Task: estimate the RPBE on r²SCAN geometries result for vacancy-mediated Ca diffusion in ruthenium monosilicide (Pm-3m) (at a Si lattice site with a paired Si vacancy, rich limits bounded by the pure elements or by spontaneously forming vacancies, no competing compounds included) (remark: the same calculation in r2SCAN missed its lab check; may not be converged with the cell's size; diffusion in real samples may be far faster).
Answer: activation energy of diffusion with equilibrium vacancies, Ru-rich 2.32 eV and activation energy of diffusion with equilibrium vacancies, Si-rich 2.79 eV

Task: estimate the PBEsol on r²SCAN geometries result for vacancy-mediated Ir diffusion in hafnium (P6₃/mmc) (occupying the Hf lattice site, associated with a missing Hf atom) (remark: the same calculation in r2SCAN missed its lab check on differences between solutes).
Answer: Q with thermal equilibrium vacancies 3.15 eV and activation energy of diffusion at a fixed vacancy concentration 0.80 eV